Computed values

Q: What does a collision-limit estimate on PBE0-D3(BJ) give for the gas-phase reaction InH2(OSiMe3) → InH2 + OSiMe3 (remark: not checked against measurements)?
A: The log10 of an upper bound on the high-pressure rate constant in s⁻¹ at 200 °C is -24.1, the log10 of an upper bound on the high-pressure rate constant in s⁻¹ at 300 °C is -16.7 and the log10 of an upper bound on the high-pressure rate constant in s⁻¹ at 400 °C is -11.5.

Q: What does HSE06 give for a Sn$_{\mathrm{Si}}$-Vac$_{\mathrm{O}}$ pair in alpha-quartz SiO$_{2}$ (space group P3$_{2}$21) (total spin moment of 1 μB in the -1 charge state and 0 μB in the -2 charge state) (remark: the same atoms are lower as another defect)?
A: The mass-weighted displacement ΔQ between charge states -1 and -2 is 4.03 amu^½ Å and the largest single-atom relaxation between charge states -1 and -2 is 0.39 Å.